Calculated properties

- Sb6 Se1 Te3 (Pm): r2SCAN ΔH_f -0.06 eV per atom
- Pb2 S3 Se3 Sn4 (P-3m1): r2SCAN+rVV10 ΔH_f -0.54 eV per atom
- Er1 Ni6 Si4 Y1 (P6/mmm): r2SCAN (remark: not the ground state; doubtful) ΔH_f -0.72 eV per atom
- Cu2 Ni1 Sr1 (R3m): HSE06 (remark: doubtful: it includes the strain energy of another functional's geometry) ΔH_f -0.01 eV per atom
- S1 Se1 Sr6 Te4 (C2/m): BEEF-vdW (remark: doubtful: it includes the strain energy of another functional's geometry) ΔH_f -1.90 eV per atom
- La4 Mg3 Sn4 Zn1 (C2/m): r2SCAN+SOC ΔH_f -0.67 eV per atom
- Br4 I2 Pb1 Th1 (Cc): MACE-MPA-0 (machine-learned potential) ΔH_f -1.47 eV per atom
- Cd3 Hg1 Se4 (Pmc21): HSE06 ΔH_f -0.65 eV per atom
- Al1 Nb2 O8 V1 (Cm): PBEsol ΔH_f -2.77 eV per atom
- Ba1 Se4 Ti1 Zn1 (P4/nbm): r2SCAN+D3(BJ)+SOC (remark: doubtful: it includes the strain energy of another functional's geometry) ΔH_f -1.45 eV per atom
- Co1 Mo1 Ta1 Ti1 (F-43m): SevenNet-0 (machine-learned potential) ΔH_f -0.30 eV per atom
- Ag1 Cu3 Hg2 Se4 Si2 Te4 (C2): PBEsol ΔH_f -0.13 eV per atom
- K5LiSbAs (R3m): HSE06 ΔH_f -0.45 eV per atom
- Bi2 S4 Sb4 Te5 (Cm): PET-MAD-S 1.6+D3(BJ) (machine-learned potential) ΔH_f -0.27 eV per atom
- CaMg5Cu2 (Immm): HSE06 ΔH_f -0.06 eV per atom
- Ag6 Mg1 Rh2 Sc7 (I4mm): r2SCAN ΔH_f -0.45 eV per atom